| Formula | Symmetry | Case | Method | Volume [Å³/atom] |
|---|---|---|---|---|
| BiSbSTe2 | Cm | - | r²SCAN+D3(BJ) | 30.9 |
| O8 Pt1 S1 Se1 | Cm | (010)-plane biaxial strain: -0.8% | r²SCAN+D3(BJ) | 13.6 |
| NbMo3 | Fm-3m | - | MACE-MPA-0 (machine-learned potential) | 16.3 |
| Cu1 Ga1 Mg4 | I422 | (100)-plane biaxial strain: -3% | PBEsol | 18.3 |